AuAl [P212121]
functional: r²SCAN
G-modulus: 38 GPa
modulus of elasticity: 103 GPa

monoclinic YMoSbO$_7$ [C2/c]
functional: r2SCAN+rVV10
total magnetic moment per atom: 0.0 μ_B/atom

Ba2Ir2S5 [P21/m]
functional: r²SCAN
remark: without spin-orbit coupling
calculated band gap: 0.0 eV

ThMn2GaSi [I4mm]
functional: r²SCAN
lowest energy among non-FM spin configurations, referenced to FM: -86 meV per magnetic atom

monoclinic Gd$_2$NbO$_5$ [P2/c]
functional: r²SCAN
average volume per atom: 15 Å³ per atom

monoclinic Ni$_2$Sc$_2$O$_5$ [P2$_1$/c]
functional: r2SCAN+U
density ρ: 5.21 g/cm^3
ΔE vs. competing phases: 50 meV per atom

PtBeSe3 [No. 194]
functional: r2SCAN+rVV10
density ρ: 6.78 g/cm^3
ΔE vs. competing phases: 98 meV per atom
atomization energy per atom: 4.17 eV per atom

LiBa3RuNb4O15 [Pmc21]
functional: r²SCAN
average volume per atom: 13 Å³ per atom

MgTiNb2 [Ibam]
functional: r²SCAN
average volume per atom: 19 Å³ per atom

TiMn [Pm-3m]
functional: r²SCAN
average volume per atom: 14 Å³ per atom

černýite (Cu$_2$CdSnS$_4$)
functional: r2SCANh
average volume per atom: 21 Å³ per atom

tetragonal Hg$_4$PoTe$_3$ [I$\bar{4}$2m]
functional: r2SCAN+rVV10
calculated band gap: 0.0 eV

orthorhombic ScHfTi$_2$CoPd$_{11}$ [Amm2]
functional: r²SCAN
density ρ: 10.66 g/cm^3
ΔE vs. competing phases: 42 meV per atom
atomization energy per atom: 5.05 eV per atom
DOS at the Fermi level: 0.29 per eV per atom

monoclinic In$_{20}$As$_9$N$_{11}$ [P2$_1$], NM calculation
functional: r2SCAN+rVV10
average volume per atom: 21 Å³ per atom

Ti4Mn2O [Fd-3m]
functional: r²SCAN
average volume per atom: 13 Å³ per atom

Nd2Pd3Sb4 [P21/m]
functional: r2SCAN+rVV10
density ρ: 8.73 g/cm^3
ΔE vs. competing phases: 26 meV per atom
DOS at the Fermi level: 0.42 per eV per atom